DFT results

DD-PBE0 predicts that Br1 H1 N2 Sr4 (R-3m, No. 166) has a theoretical band gap of 3.34 eV.
r²SCAN predicts that Al2 V2 Zn1 (P-1, No. 2) (remark: doubtful: the cell and its end members may not have kept one structure) has a mixing energy relative to V2Al3 and V2Zn3 in the C2/m structure of 32.5 meV per atom.
r2SCAN+rVV10 predicts that ordered MnAs2.5P1.5 (P1, No. 1) has a mh* (harmonic average over directions) of 1.277 m_e and a mixing energy relative to MnP4 and MnAs4 in the P-1 structure of 47.40 meV per atom.
r2SCAN+rVV10 gives Al2 Ni3 Pd1 Ti2 (P-4m2, No. 115) a cell volume per atom of 13.1 Å³/atom.
HSE gives Ag1 In1 Mg1 Sn1 (P3m1, No. 156) (remark: without LO-TO splitting) a highest-frequency Γ mode without LO–TO splitting of 195 1/cm.
r²SCAN gives ordered CsBa0.25Sr0.75Bi (I-42m, No. 121) (-0.8% equibiaxial strain in (001)) (remark: without LO-TO splitting) a highest-frequency Γ mode without LO–TO splitting of 135 1/cm.
HSE predicts that In1 Pd1 Zr6 (Pm-3, No. 200) has a Poisson's ratio νH in the Hill approximation of 0.320, a longitudinal acoustic velocity (polycrystalline average) of 4.681 km s⁻¹, a transverse sound velocity vt of the polycrystalline aggregate of 2.408 km s⁻¹ and a Debye characteristic temperature from elastic data of 289.2 K.
HISS gives Au1 Ru1 (P4/nmm, No. 129) a Debye characteristic temperature from elastic data of 305.6 K.
GGA-PBEsol predicts that Pd1 Si1 Ta1 (P-62m, No. 189) (remark: without LO-TO splitting) has a highest-frequency Γ mode without LO–TO splitting of 390 1/cm.
r2SCAN+rVV10 gives BaAl (I4/mmm) an electronic DOS in a window of about ±0.2 eV centered on the Fermi energy of 0.836 states/eV per atom.
SCAN+rVV10 predicts that YAuO2 (R-3m) has a cell volume per atom of 16.3 Å³/atom.
r²SCAN predicts that Cs1 Na2 Sc3 Se6 (Cm, No. 8) (remark: doubtful) has a me* of 0.87 m_e.
GGA-PBEsol predicts that ordered Cs0.5K0.5BeBr3 (Cm, No. 8) (-1.5% equibiaxial strain in (100)) has a theoretical band gap of 4.39 eV.
PET-OMat-S (machine-learned potential) gives ordered Cd0.8Mg0.2S (R3m, No. 160) a G_VRH of 18.06 GPa, a Hill Young's modulus EH of 48.72 GPa, an elastic modulus C11 of 83.34 GPa, an elastic modulus C12 of 41.49 GPa, an elastic modulus C13 of 36.35 GPa and an elastic modulus C33 of 88.22 GPa.
HSE gives Ba2 Cu1 F2 O2 (I4/mmm, No. 139) (+5.4% [110]/[001] shear strain) (remark: without LO-TO splitting) a highest-frequency Γ mode without LO–TO splitting of 519 1/cm.
PET-OMat-S (machine-learned potential) predicts that chalcopyrite AgAlSe2 (I-42d) (-1% uniaxial strain along [001]) (remark: without LO-TO splitting) has a highest-frequency Γ mode without LO–TO splitting of 345 1/cm.